r2SCAN run on NbMo3 (Fm-3m) (remark: doubtful: it includes the strain energy of another functional's geometry) finished: enthalpy of mixing ΔH_mix with respect to pure Im-3m molybdenum and Im-3m niobium = -90.65 meV per atom